DFT results

NbMo3S8 (space group Cm), sheet, 1 layer
functional: MACE-MPA-0 (machine-learned potential)
remark: doubtful: it includes the strain energy of another functional's geometry
enthalpy of formation: -0.9 eV atom⁻¹

rhombohedral NiAu3As8 (space group R-3, #148)
functional: hybrid DFT (HSE06)
enthalpy of formation: 0.0 eV atom⁻¹

Hf3Co2CuAu2 (space group Ama2)
functional: PET-OMat-S (machine-learned potential)
enthalpy of formation: -0.5 eV atom⁻¹

tetragonal LaTiPt2Zn (space group I-4m2, #119)
functional: DFT (r2SCAN)
enthalpy of formation: -0.9 eV atom⁻¹

rhombohedral Mg4YCu2 (space group R-3m, #166)
functional: r2SCAN+SOC
remark: doubtful: it includes the strain energy of another functional's geometry
enthalpy of formation: -0.1 eV atom⁻¹

monoclinic Cu2RuPtZn (space group C2, #5)
functional: PET-OMAD-S (machine-learned potential)
enthalpy of formation: 0.0 eV atom⁻¹

Au4Ag3In2 (space group C2/m)
functional: r2SCAN+SOC
enthalpy of formation: -0.1 eV atom⁻¹

hexagonal Pd3Ni3GeSi2 (space group P-62m, #189)
functional: OFR2
enthalpy of formation: -0.5 eV atom⁻¹

monoclinic ZrTi2SnSe8 (space group C2/m, #12), 2D sheet, 1 layer
functional: DFT (r2SCAN)
remark: doubtful: it includes the strain energy of another functional's geometry
enthalpy of formation: -1.1 eV atom⁻¹

tetragonal Ti2Ga5 (space group P4/mbm, #127)
functional: hybrid DFT (HSE06)
remark: doubtful: it includes the strain energy of another functional's geometry
enthalpy of formation: -0.4 eV atom⁻¹

monoclinic MgYPd4SnPb (space group C2/m, #12)
functional: DFT (r2SCAN)
enthalpy of formation: -0.7 eV atom⁻¹

hexagonal RbK2Bi (space group P-6m2, #187)
functional: r2SCAN+D4
enthalpy of formation: -0.5 eV atom⁻¹

monoclinic HfZr3Ir4Sn4 (space group Pm, #6)
functional: DFT (PBEsol)
enthalpy of formation: -0.6 eV atom⁻¹

trigonal SrRuNiO6 (space group P312, #149)
functional: hybrid DFT (HSE06)
remark: doubtful: it includes the strain energy of another functional's geometry
enthalpy of formation: -1.2 eV atom⁻¹

BaCrO4 (space group I41/amd)
functional: SCAN+rVV10
remark: doubtful: it includes the strain energy of another functional's geometry
enthalpy of formation: -2.5 eV atom⁻¹
lab value: BaCrO4 (Pnma): formation enthalpy -1428 kJ/mol (298 K)

La2Zn2AsSbO2 (space group P4mm)
functional: SevenNet-0 (machine-learned potential)
enthalpy of formation: -1.8 eV atom⁻¹

monoclinic SrAgBiSe3 (space group P21/m, #11)
functional: r2SCAN+D3(BJ)
enthalpy of formation: -1.0 eV atom⁻¹

In3GaTeSe2S (space group Pm)
functional: PET-OMAD-S+D3(BJ) (machine-learned potential)
enthalpy of formation: -0.4 eV atom⁻¹

monoclinic Na2Li2ZrSO3 (space group Cm, #8)
functional: hybrid DFT (HSE06)
enthalpy of formation: -2.2 eV atom⁻¹

monoclinic Rb2ThPbS4 (space group P2/m, #10)
functional: DFT (PBEsol)
enthalpy of formation: -1.4 eV atom⁻¹

tetragonal K2In3 (space group I4/mmm, #139)
functional: DFT (PBEsol)
enthalpy of formation: -0.1 eV atom⁻¹

hexagonal Ta4Nb3N7 (space group P-6m2, #187)
functional: hybrid DFT (HSE06)
enthalpy of formation: -1.3 eV atom⁻¹

tetragonal WIrRhAl (space group I4/mmm, #139)
functional: DFT (PBEsol)
enthalpy of formation: -0.6 eV atom⁻¹

hexagonal Mn3Fe2Ge3 (space group P63/mcm, #193)
functional: rMS-RPBEl
remark: doubtful: it includes the strain energy of another functional's geometry
enthalpy of formation: -0.2 eV atom⁻¹

trigonal In5BN3P3 (space group P3m1, #156)
functional: DFT (PBEsol)
enthalpy of formation: 0.1 eV atom⁻¹

β-RbCrCl3
functional: MACE-MPA-0 (machine-learned potential)
remark: not the ground state
enthalpy of formation: -1.5 eV atom⁻¹

orthorhombic BaSnS3 (space group Pnma, #62)
functional: DFT (PBEsol)
enthalpy of formation: -1.1 eV atom⁻¹

monoclinic Ba3Cu2Si4 (space group C2/m, #12)
functional: DFT (PBEsol)
enthalpy of formation: -0.4 eV atom⁻¹

monoclinic Li3OsO4 (space group C2/m, #12)
functional: r2SCAN+D3(BJ)
remark: not the ground state; doubtful: it includes the strain energy of another functional's geometry
enthalpy of formation: -1.8 eV atom⁻¹

Pt3B2 (space group R-3c)
functional: PET-OMAD-S (machine-learned potential)
enthalpy of formation: -0.2 eV atom⁻¹

orthorhombic ordered Sc4Se0.5S2.5 (space group Immm, #71)
functional: DFT (PBEsol)
enthalpy of formation: -1.7 eV atom⁻¹

monoclinic Ba2BiSbO6 (space group C2/m, #12)
functional: DFT (r2SCAN)
enthalpy of formation: -2.3 eV atom⁻¹